Simulation summary

DFT-HSE06 predicts that Cu₃Au₃As₂ (space group Fmmm) (remark: doubtful: it includes the strain energy of another functional's geometry) has a ΔE_mix vs. Pm-3m Cu₃As and Pm-3m Au₃As of -6.509 meV atom⁻¹.